Simulation summary

LaPd6Si4 [P-6m2], Sn substituting for Si (9-fold site), 1 in 12 by sX-LDA -> density of states N(E) averaged over approximately E_F ± 0.4 eV 0.403 states/eV per atom
Ag2Y8Cd5Mg [I4/mmm] by r2SCAN -> density of states N(E) averaged over approximately E_F ± 0.4 eV 0.769 states/eV per atom, alloy formation enthalpy from the P4/mmm parent compounds Mg3Y4Ag and Cd3Y4Ag -1.114 meV per atom
In4Cu4Te3SeS4 [P1] by PBEsol -> mean atomic volume 24.2 A^3/atom
ScLuLa2O6 (11-20) surface [P-6m2], 3.8 Å thick film by PBEsol -> E_surf 0.96 J/m2
hexagonal TiBaO3 [P6_3/mmc], substitutional vanadium impurity at the Ti site (site 1 of 2), 1/6 substitution by r2SCAN (remark: doubtful: the cell's symmetry or starting geometry may have kept it from a lower structure) -> ⟨d⟩ from the doped site to its 6 NNs 1.960 Å
La6As2SbP3 [C2/m] by r2SCAN -> computed electronic band gap 0.00 eV
Al3CuNi [P3m1] by MACE-MPA-0 (machine-learned potential) -> elastic stiffness coefficient c44 74.13 GPa, VRH Poisson's ratio 0.252
InRu4Sc5 (101) surface [P4/mmm], 6.3 Å thick film by HSE06 (remark: doubtful: it includes the strain energy of another functional's geometry) -> E_surf 2.03 J/m2
HfTi2SiO8 [Imm2], (010) surface, 9.7 Å film by PBEsol -> ionization energy 6.99 eV
Al2Ga3P3Sb2 [Cm], neutral Cu(i) center, supercell of 30 atoms by HSE06 -> computed width of the largest electronic gap close to E_F 0.461 eV, computed energy gap between occupied and unoccupied states 0.000 eV
BaSc2S3 [P-3m1], (11-20) surface, 7.6 Å film by vdW-DF3-opt2 -> density of states N(E) averaged over approximately E_F ± 0.2 eV 0.620 states/eV per atom
Ag2Pt, (10-11)-oriented slab, approximately 11 Å thick, {511} in cubic notation, with copper replacing the outermost silver by r2SCAN -> vacuum work function 4.80 eV
SiSe2 [C2/m] by HLE17 -> computed width of the largest electronic gap close to E_F 2.462 eV, computed energy gap between occupied and unoccupied states 2.462 eV [experiment: SiSe2 (phase not stated): band gap = 2.4 eV]
HgK2Te2 (010) surface [C2/m], 10.6 Å thick film by HSE06 (remark: doubtful: it includes the strain energy of another functional's geometry) -> E_surf 0.11 J/m2
Ti4AlSb [C2/m] by PBEsol+DMFT -> largest paramagnetic-state d-shell local moment at long times 0.166 Bohr magnetons, maximum equal-time d-shell moment 1.678 Bohr magnetons, effective mass enhancement 1.193
GaZn2LaGe (100) surface [Imm2], 8.5 Å thick film by r2SCAN (remark: doubtful) -> density of states N(E) averaged over approximately E_F ± 0.2 eV 0.441 states/eV per atom
UO3 [P212121], Ta substituting for U, 1 in 8 by PBEsol+SOC -> total magnetic moment per cell 0.981 Bohr magnetons, largest on-site spin moment 0.477 Bohr magnetons, highest atom-resolved orbital moment m_L in absolute value 0.011 Bohr magnetons
Al7P4Sb2As [P1] by PET-MAD-S 1.6 (machine-learned potential) -> longitudinal sound speed in the polycrystalline material 6.096 km/s, transverse elastic wave velocity in the polycrystal 3.498 km/s, θ_D^el 405.9 K
BiCuCaBaO5 [P4mm] by rev-vdW-DF2+U -> density of states N(E) averaged over approximately E_F ± 0.4 eV 0.234 states/eV per atom, DOS spin polarization near E_F -4.55 %, largest on-site spin moment 0.043 Bohr magnetons
Mo4Cr5 [I4/mmm], neutral Cr vacancy (14-fold site), 27-atom cell by SG4 -> density of states N(E) averaged over approximately E_F ± 0.4 eV 0.828 states/eV per atom
Ag2S3 [Fdd2], (100) surface, 15.0 Å film by WC -> computed electronic band gap 0.90 eV
NbVO4 (100) surface [P-42_1m], 4.7 Å thick film by PBEsol -> density of states N(E) averaged over approximately E_F ± 0.2 eV 0.503 states/eV per atom, DOS spin polarization near E_F 98.81 %, largest on-site spin moment 1.672 Bohr magnetons
Al4Cu2NiIr [Cmm2], neutral v(Ir) center, 32-site supercell, all Δμ = 0 relative to the elemental phases by r²SCAN+rVV10 -> energy of formation 3.11 eV
AgMg3Ba4 [P4/mmm], Au(Mg) center (14-fold site), 1/12 substitution by HSE06 -> substitutional energy -0.97 eV